1. MoReTe4 (Cm): PBE+D3(BJ) shortest distance from Re to its first shell of neighbours 2.654 Å, longest distance from Re to its first shell of neighbours 3.389 Å
2. Nb2VRe (P2/m): DFT (PBEsol) shortest distance from Re to its first shell of neighbours 2.699 Å, longest distance from Re to its first shell of neighbours 2.755 Å